{"formula": "palladium telluride Pd2Te3", "sg": "R-3c", "xc": "r2SCAN+rVV10", "interband ε2 (3 eV)": 7.2, "interband ε2 (5 eV)": 4.4}
{"formula": "Ti6SiAs2", "sg": "P-62m", "xc": "DFT (r2SCAN)", "interband ε2 (3 eV)": 14, "interband ε2 (5 eV)": 11}
{"formula": "Ca-Mg-Ga compound Ca3Mg2Ga4", "sg": "C2/m", "xc": "DFT (r2SCAN)", "interband ε2 (3 eV)": 9.5, "interband ε2 (5 eV)": 4.5}
{"formula": "Ti-Ru-Ir compound TiRuIr6", "sg": "P4/mmm", "xc": "DFT (r2SCAN)", "interband ε2 (0.5 eV)": 140, "interband ε2 (0.75 eV)": 87, "interband ε2 (1 eV)": 64, "interband ε2 (1.25 eV)": 53, "interband ε2 (1.5 eV)": 47, "interband ε2 (2 eV)": 35}
{"formula": "Ca-La-Pt compound CaLaPt2", "sg": "Fm-3m", "xc": "DFT (r2SCAN)", "interband ε2 (0.5 eV)": 7.5, "interband ε2 (0.75 eV)": 3.4, "interband ε2 (1 eV)": 2.6, "interband ε2 (1.25 eV)": 7.1, "interband ε2 (1.5 eV)": 20, "interband ε2 (2 eV)": 18}
{"formula": "holmium gold antimonide Ho5Au2Sb", "sg": "I4/mcm", "xc": "DFT (r2SCAN)", "interband ε2 (0.5 eV)": 53, "interband ε2 (0.75 eV)": 42, "interband ε2 (1 eV)": 38, "interband ε2 (1.25 eV)": 30, "interband ε2 (1.5 eV)": 20, "interband ε2 (2 eV)": 13}
{"formula": "Ba-Au-Ga compound BaAu2Ga", "sg": "Pnma", "xc": "DFT (r2SCAN)", "interband ε2 (0.5 eV)": 61, "interband ε2 (0.75 eV)": 50, "interband ε2 (1 eV)": 39, "interband ε2 (1.25 eV)": 28, "interband ε2 (1.5 eV)": 23, "interband ε2 (2 eV)": 16}
{"formula": "silver manganese sulfide AgMn4S8", "sg": "F-43m", "xc": "DFT (r2SCAN)", "interband ε2 (3 eV)": 12, "interband ε2 (5 eV)": 5.9}